Computed values

interstitial C at the Σ3 (111)[1-10] symmetric tilt grain boundary in CsCl-type RuAl (3.24 solute atoms per nm²) was studied in r2SCAN (remark: the solute's site lies off the boundary plane), where its nearest-neighbour C–Al spacing (minimum) equals 1.98 angstrom, its nearest-neighbour C–Ru spacing (minimum) equals 1.98 angstrom, its C solute Bader net charge equals -1.55 e and its normal expansion relative to the clean grain boundary equals 0.19 angstrom.

the gas-phase dissociative ionization e⁻ + TeCl(OMe) → TeCl⁺ + OCH3 + 2 e⁻ was studied in B2GP-PLYP-D3(BJ)//ωB97X-D3(BJ) (remark: not checked against measurements), where its reaction threshold energy from thermochemistry at 0 K equals 11.04 eV.